DFT results

Formula	Space group	Theory	Result
Ni2La2I	C2/m	r2SCAN+rVV10	cell volume per atom 26 Å³ per atom
MoLa2O6	I41/acd	r²SCAN	formation energy per atom -3.2 eV atom⁻¹